First-principles data

reduced-density amorphous InGaZnO₄ (ρ = 5.53 g cm⁻³), O atom (bonded to 2 In and 2 Zn; 2.23 Å from the defect) at an O vacancy (charge +2; the missing O was bonded to 2 In and 2 Zn; nearest metals In at 2.0 Å, Zn at 2.5 Å, In at 2.6 Å, Zn at 3.1 Å and Zn at 3.3 Å) / DFT-r2SCAN (remark: such values missed their lab check; a learned potential made the glass; includes a lasting rearrangement of the glass) / ¹⁷O quadrupole coupling C_Q (eQV_zz/h): -2.44 MHz / asymmetry parameter η of the electric field gradient tensor: 0.27